{"compound": "vapor-phase elimination of atomic Cl from WCl₄(NH₂) to give WCl₃(NH₂)", "method": "B2GP-PLYP-D3(BJ)//ωB97X-D3(BJ)", "remark": "not checked against measurements", "energy required to break the bond at T = 0 K [eV]": 3.47}
{"compound": "Si", "system": "substitutional Se (Se_Si), charge +1, spin 1/2, about Td symmetry, nucleus: Si with 4 Si at 2.36 Å, 5.83 Å from the atom with the most spin, mean of 12 alike", "method": "r2SCAN on HSE06 geometries", "remark": "the isotropic part lacks core polarization", "²⁹Si isotropic hf coupling (A_xx + A_yy + A_zz)/3 [MHz]": -13.0, "anisotropic ²⁹Si hyperfine constant b (A∥ = a + 2b) [MHz]": -0.43}
{"compound": "Ru in place of one Rh atom 5.2 Å below the Rh(110) surface", "method": "BEEF-vdW on rescaled rev-vdW-DF2 geometries", "remark": "the same calculation in rev-vdW-DF2 missed its lab check on pure metals", "substitution energy E_sub (Ru on the Rh site, elemental solid reference states) [eV]": 0.04}
{"compound": "amorphous Al2O3 with 7.2 OH per nm²", "system": "reaction O-H* + AlMe3 → O-AlMe2* + CH4 (AlMe3 = trimethylaluminium) at a full inhibitor layer of bis(dimethylamino)dimethylsilane (bound by SiMe2(NMe2)2 + H* → SiC4H12N* + C2H7N; 1.8 per nm²), 1.11 nm² cell, gas at 10 Pa", "method": "transition-state theory on r2SCAN+rVV10", "remark": "not checked against measurements; one patch of a glass that a learned potential made; the slab has a lower form; with estimated vibrations", "Arrhenius activation energy of the reaction from the adsorbed state at 250 °C [eV]": 1.09, "log10 of the pre-exponential factor for the reaction from the adsorbed state in s⁻¹ at 250 °C": 13.1, "log10 k_fwd (k_fwd in s⁻¹, adsorbed reactant) at 250 °C": 2.6, "log k_b (base 10, backward reaction, s⁻¹) at 250 °C": -7.8, "Arrhenius activation energy for desorption of the gaseous product at 250 °C [eV]": 0.11, "base-10 logarithm of the Arrhenius A factor for release of the gaseous product from the surface, in s⁻¹, at 250 °C": 13.1}
{"compound": "vacuum-separated HfO₂ (111) slab containing 3 cation planes and constructed from the non-centrosymmetric orthorhombic structure (space group Pca2_1)", "system": "polar direction c, 45 Å² surface cell with 1 F⁻ attached to the positive face and 1 O exchanged for F on the negative face", "method": "r2SCAN+rVV10", "remark": "not checked against measurements", "tensile surface stress along the 7.11 Å in-plane lattice vector (compression negative) [N/m]": 4.14, "surface stress τ transverse to the 7.11 Å unit-cell edge (τ > 0 tensile) [N/m]": 3.26, "absolute off-diagonal component of the surface stress tensor, with one axis along the 7.11 Å cell edge [N/m]": 0.10}
{"compound": "H₃O⁺-mediated hydrolytic cleavage of the Si–Si bond in the silicon model cluster Si(SiH₃)F₂-SiH₃ in aqueous acid", "system": "3 added explicit waters, c(etchant) = 1 mol/L, associative path instead of the lowest path located", "method": "LC-ωPBE-D3(BJ)/SMD//B3LYP-D4", "remark": "this method missed its lab check; probably too high, as the hydronium must stay beside the bond", "Gibbs free energy of activation ΔG‡ at 25 °C for the greatest climb from the reactants or any previously reached minimum [kJ mol⁻¹]": 164.7}
{"compound": "Cl–Y pair (neutral atoms, isolated)", "system": "lowest-lying state found, unrestricted orbitals", "method": "scalar-relativistic Hartree-Fock", "remark": "unlike r2SCAN's", "net number of unpaired spins at a separation of 0.25 Å": 2, "net number of unpaired spins at a separation of 0.3 Å": 2, "net number of unpaired spins at a separation of 0.35 Å": 2, "net number of unpaired spins at a separation of 0.9 Å": 2, "net number of unpaired spins at a separation of 1.1 Å": 4, "net number of unpaired spins at a separation of 1.3 Å": 0.00}
{"compound": "splitting of cyclo[CH₂CH₂CHCHCH] into cyclopentadiene and atomic hydrogen on ruthenium (0001) (all species adsorbed)", "method": "rev-vdW-DF2", "remark": "not checked against measurements", "Δ_rE for separately adsorbed species [eV]": -0.49}
{"compound": "gas-phase ion-pair formation e⁻ + HfCl3(OiPr) → HfCl3⁻ + OiPr⁺ (rearranged) + e⁻", "method": "r2SCAN-D4//ωB97X-D3(BJ)", "remark": "not checked against measurements", "thermodynamic energy threshold E_thr at 0 K [eV]": 9.88}
{"compound": "electron-induced dipolar dissociation of gaseous TaClBr₂ into Cl⁻ and TaBr₂⁺", "method": "ωB97M-V//ωB97X-D3(BJ)", "remark": "not checked against measurements; a ground state's spin is unsure", "thermodynamic energy threshold E_thr at 0 K [eV]": 8.80}
{"compound": "bare Mo(110) surface", "system": "reaction MoCl5 → MoCl4* + Cl* at a full inhibitor layer of pinacolborane (bound by HBpin → BC6H12O2* + ½ H2; 2.6 per nm²), cell footprint 1.54 nm², gas pressure set to 10 Pa", "method": "transition-state theory on r2SCAN+rVV10", "remark": "not checked against measurements; a product has no bond to the surface, and might desorb; an unconfirmed saddle; each molecule is taken to wait as the bound ion; the adsorbed precursor is ionized, so this holds only at about one per cell; the product can fall back, so it assumes a further step that takes 1 s; with estimated vibrations", "log10 of the net rate per site in s⁻¹ at 250 °C, ignoring competing reactions": -3.0, "log10 of the net rate per site in s⁻¹ at 400 °C, ignoring competing reactions": -0.7, "log10 of the net rate per site in s⁻¹ at 550 °C, ignoring competing reactions": -1.0}
{"compound": "isolated Co adatom on the bare AlN(10-10) surface", "method": "rev-vdW-DF2", "remark": "the same calculation in r2SCAN+rVV10 missed its lab check on barriers; assumes that the spin changes freely along the path; functionals disagree on its spin", "E_d (hopping, easiest direction) [eV]": 0.464, "E_a for hopping along the second-fastest diffusion direction [eV]": 1.440}
{"compound": "cubic Nb", "space_group": "Im-3m, No. 229", "system": "suspended (111)-oriented film, 0.48 nm in thickness,, 5-layer slab at 300 K, current in the [10-1] direction, from site projections within atomic spheres", "method": "r2SCAN", "ballistic conductance projected onto layer 1 from the top, normalized to the total [%]": 22.5, "ballistic conductance projected onto layer 2 from the top, normalized to the total [%]": 19.3, "ballistic conductance projected onto layer 3 from the top, normalized to the total [%]": 16.5}
{"compound": "homonuclear pair of neutral tantalum atoms in isolation", "system": "lowest electronic state found, classical scattering by the repulsive part of the potential, Ta striking Ta at rest, by laboratory energy", "method": "scalar-relativistic r2SCAN", "remark": "not checked against measurements", "cross-section for nuclear stopping at an energy of 200 eV [eV Å²]": 491, "cross-section for nuclear stopping at an energy of 600 eV [eV Å²]": 1020, "cross-section for nuclear stopping at an energy of 2000 eV [eV Å²]": 2080, "cross-section for nuclear stopping at an energy of 6000 eV [eV Å²]": 3740}
{"compound": "H₂O* + Br* → HBr* + OH* on the Si-terminated (10-11) surface of hexagonal MoSi₂", "method": "optB88-vdW//rev-vdW-DF2", "remark": "the same calculation in rev-vdW-DF2 missed its lab check; the surface itself rearranges", "activation barrier from reactants adsorbed at infinite separation [eV]": 0.49}
{"compound": "third transition state in the aqueous cleavage of the Si-O bond of SiF3-OSi(CH3)3 (a cluster model of a silylated oxide or low-k film) by HF", "system": "3 further explicit waters, etchant at 1 mol/L, associative path; at this point: Si-O breaks and H transfer", "method": "B3LYP-D4/C-PCM", "Si–O(leaving group) distance [Å]": 3.087, "imaginary frequency magnitude [cm^-1]": 59}
{"compound": "an isolated pair of neutral Ti and W atoms", "system": "lowest electronic state found, relative to the separate atoms", "method": "scalar-relativistic MP2", "remark": "not checked against measurements; lacks spin-orbit coupling, which matters here", "pair interaction energy at an interatomic distance of 1 Å [eV]": 120.4, "pair interaction energy at an interatomic distance of 1.1 Å [eV]": 69.64}
{"compound": "gaseous Al(GeH3)Cl2", "method": "PBE0-D3(BJ)", "dipole moment μ [D]": 1.46, "highest occupied molecular orbital (HOMO) energy [eV]": -8.28, "theoretical energy difference between the LUMO and the HOMO [eV]": 6.49, "E_ZPVE [kJ mol⁻¹]": 69.4, "S°_298 [J/(mol K)]": 382, "strongest infrared absorption peak, harmonic wavenumber [cm^-1]": 780}
{"compound": "clean MgO(100)", "system": "Si atom (bonded to 3 H and N, and to O of the surface) of intact adsorbed trisilylamine, surface concentration Γ = 0.71 nm⁻²", "method": "r2SCAN on r2SCAN+rVV10 geometries", "remark": "at best metastable, as a reacted form is lower", "ground-state partial charge on Si from Bader analysis [e]": 2.87, "Bader charge on Si in the core-hole state, including the charge of the hole [e]": 2.30, "screening electrons gained by the adsorbate with the core hole (Bader count, which overstates charge transfer)": 0.30}
{"compound": "bare Cu(111) surface", "system": "reaction SiMe3(OMe) → SiMe3* + OMe* (SiMe3(OMe) = methoxytrimethylsilane), cell footprint 0.88 nm², gas pressure set to 10 Pa", "method": "transition-state theory on rev-vdW-DF2//r2SCAN+rVV10", "remark": "this method missed its lab check on sticking probabilities; the product can fall back, so it assumes a further step that takes 1 s; with estimated vibrations", "log10 of the net rate per site in s⁻¹ at 150 °C, ignoring competing reactions": -16.5, "log10 of the net rate per site in s⁻¹ at 250 °C, ignoring competing reactions": -16.1, "log10 of the net rate per site in s⁻¹ at 350 °C, ignoring competing reactions": -15.8, "log10 of the net rate per site in s⁻¹ at 450 °C, ignoring competing reactions": -15.6}
{"compound": "wurtzite ZnO", "space_group": "P63mc", "system": "S on O's site next to Sn on Zn's site, charge +2, C3v symmetry, local vibrational mode: the 2nd highest of 2 found about its light atoms, 2-fold degenerate, in a phonon gap", "method": "HSE06 at r2SCAN's lattice", "remark": "its lab check passed, but had no case like this; further local modes may be missing", "harmonic frequency ω [cm^-1]": 330}
{"compound": "the aqueous cleavage of the Ge-H bond of Ge(SiH3)(OH)2-H (a cluster model of SiGe) by F⁻", "system": "3 further explicit waters, etchant at 1 mol/L, associative path", "method": "PBE0-D3(BJ)/SMD//B3LYP-D4", "remark": "this method missed its lab check; ωB97M-V's barriers for Ge and SiGe are far above those from measured etch rates", "Gibbs free energy of activation ΔG‡ at 25 °C for the greatest climb from the reactants or any previously reached minimum [kJ mol⁻¹]": 125.1, "base-10 logarithm of the per-bond Eyring rate in s⁻¹ at 25 °C and an etchant concentration of 1 mol L⁻¹": -9.1}
{"compound": "Al in place of one Si atom in the top plane of the Si-terminated MnP-type RhSi(011) surface", "system": "indexed with b < a < c", "method": "rev-vdW-DF2", "remark": "this method missed its lab check on pure metals", "substitution energy E_sub (Al on the Si site, elemental solid reference states) [eV]": 0.00, "E_segr from a like site at 4.2 Å depth to this site (negative if exothermic) [eV]": -0.22}
{"compound": "SiMe3(NMe2) adsorbed on bare C54-TiSi2(001)", "system": "intact molecule, surface coverage 0.64 nm^-2", "method": "r2SCAN+rVV10", "remark": "the thin slab distorts; the surface is metastable, as it has a lower form; a bond of the surface opens", "shortest bond from adsorbate N to surface Ti [Å]": 2.40, "largest change in Si-N bond length on adsorption [Å]": 0.095, "largest change in C-N bond length on adsorption [Å]": 0.042}
{"compound": "Dy-doped anatase TiO₂ with 2 Dy substituting for Ti and 1 oxygen vacancy per 8 formula units", "system": "lowest in energy of the arrangements tried, cell shape and volume relaxed, space group P1", "method": "r2SCAN+rVV10", "remark": "not checked against measurements; the anatase cell is probably only metastable; the anatase cell is partly reconstructed", "min(a, b, c) [Å]": 3.589, "second-longest lattice constant [Å]": 3.762, "largest unit cell length [Å]": 10.633, "V_cell/Z [Å³]": 35.74, "greatest distance of any atom from its ideal site [Å]": 1.55}
{"compound": "amorphous SiO₂ film surface with an areal OH density of 4.1/nm²", "system": "reaction [C8H10O2Si]H* + RuO4 → [C8H10O2Si]ORuO2(OH)* at a full inhibitor layer of trimethoxy(phenyl)silane (bound by SiPh(OMe)3 + H* → SiC8H11O2* + CH4O; 2.1 per nm²), cell footprint 1.45 nm², gas pressure set to 10 Pa", "method": "transition-state theory on optB88-vdW//r2SCAN+rVV10", "remark": "not checked against measurements; one patch of a glass that a learned potential made; the slab has a lower form; with estimated vibrations", "log10 of the net rate per site in s⁻¹ at 150 °C, ignoring competing reactions": -2.2, "log10 of the net rate per site in s⁻¹ at 250 °C, ignoring competing reactions": -1.8, "log10 of the net rate per site in s⁻¹ at 350 °C, ignoring competing reactions": -1.8}
{"compound": "NiAl", "space_group": "Pm-3m", "system": "interstitial Br, under 1 bar of Br2, if no compound forms", "method": "PBEsol on rescaled r2SCAN geometries", "remark": "not checked against measurements; the small cell strains the interstitial, raising its energy", "common logarithm of the equilibrium Br-to-host atom ratio in solid solution at 100 °C": -99.1, "common logarithm of the equilibrium Br-to-host atom ratio in solid solution at 400 °C": -56.9, "common logarithm of the equilibrium Br-to-host atom ratio in solid solution at 800 °C": -37.2}
{"compound": "vapor-phase conversion of AlH(CH₃)₂ and CH₃ into Al(CH₃)₂ and CH₄ by an abstraction mechanism", "method": "ωB97X-D3(BJ)", "first product's Hirshfeld charge on aluminum [e]": 0.37, "d(C–H) of the new bond in the second product [Å]": 1.10, "Mayer bond order of the new C-H bond in the second product": 1.00, "Hirshfeld charge at the C center of the second product [e]": -0.17}
{"compound": "atomic Cl adsorbed on 4H-SiC(0001), with one OH on each top Si atom", "system": "coverage 1.02 per nm²", "method": "r2SCAN+rVV10", "remark": "a self-trapped state could be lower; the gap nearly closes, so it's sensitive to the cell and method; an idealized termination", "change in nonlocal dispersion energy on adsorption [eV]": -0.11, "zero-point energy change upon adsorption (ΔZPE) [eV]": 0.03, "highest adsorbate harmonic frequency [cm^-1]": 216}
{"compound": "Si DB backed by three Si atoms near the Si(001)/HfO₂ interface", "system": "0.7 Å into the Si from interface 2, the lower (001) face of Si against HfO2, total charge 0, reaction: Si-H → bare Si + H in a nearby bond", "method": "RPBE + transition-state theory with a kT/h prefactor", "remark": "one path at one site in one model; the same calculation in HSE06 missed its lab check", "base-10 logarithm of the zero-point-corrected forward rate in s⁻¹ at 125 °C": -7.8, "base-10 logarithm of the zero-point-corrected forward rate in s⁻¹ at 400 °C": 0.9}
{"compound": "clean monoclinic ZrO₂(-111) slab", "system": "Cl atom (in AlCl2; bonded to Al, and to Zr of the surface) of reacted AlCl3 (split into AlCl2 (on O and Zr) and Cl (on Zr)), surface concentration Γ = 0.75 nm⁻²", "method": "PBEsol ΔSCF on r2SCAN+rVV10 geometries", "remark": "not checked against measurements; other products may be lower", "ΔE_B(Cl 2p3/2) relative to Al-bonded Cl in AlCl₃ gas [eV]": -2.13}
{"compound": "amorphous mixed oxide of indium, gallium and zinc in the atomic proportions 3:2:1", "system": "O vacancy holding one H (charge 0; as H on metal; the missing O was bonded to 2 In and 1 Ga; nearest metals Ga at 1.9 Å, In at 2.0 Å, In at 2.3 Å, Ga at 3.3 Å and Zn at 3.4 Å)", "method": "LAK on r2SCAN geometries", "remark": "not checked against measurements; a learned potential made the glass; it may ionize in a larger cell; this form is never the stable one in HSE06", "square root of the second central moment of the full EPR spectrum due to In, Ga and H hyperfine interactions [mT]": 131.5, "residual In, Ga and H hyperfine-induced ESR width without the dominant nucleus (SD of the full spectrum about its centre) [mT]": 24.0, "fractional spin participation ratio in a supercell of approximately 170 atoms": 0.030}